Cs1 Ir1 S2 [R3m, rhombohedral] by PET-MAD-S 1.6 (machine-learned potential) -> atomic volume 23 Å³/atom
NaGaAs [No. 12] by WC -> atomic volume 23 Å³/atom